Simulation summary

CaAg8Zn4 (C2/m), neutral Zn vacancy, 26-atom cell, from the pure elements by optPBE-vdW (remark: doubtful: it includes the strain energy of another functional's geometry) -> defect formation enthalpy ΔHf 0.54 eV
Zr3HfN (Pm-3m), neutral zirconium monovacancy, 40-site supercell, all Δμ = 0 relative to the elemental phases by HSE (remark: doubtful: it includes the strain energy of another functional's geometry) -> defect formation enthalpy ΔHf 4.15 eV